DFT results

indium vacancy near the interface between Al₂O₃ and As-terminated In₀.₅Ga₀.₅As(001), 8.4 Å deep in In₀.₅Ga₀.₅As at the lower interface 2, As-terminated In₀.₅Ga₀.₅As(001)/Al₂O₃, 4 As neighbours
functional: HSE06 hybrid DFT
remark: one site in one model; one charge is only metastable; this method missed its lab check
trap energy E_T − E_V for the -2/-3 transition, with respect to the In₀.₅Ga₀.₅As valence band: 0.60 eV
trap level (-2/-3) below E_C of In₀.₅Ga₀.₅As: -0.08 eV
trap energy E_T − E_V for the -2/-3 transition, with respect to the a-Al₂O₃ valence band: 4.18 eV
trap depth below the conduction band of amorphous Al₂O₃, -2/-3 transition: 1.25 eV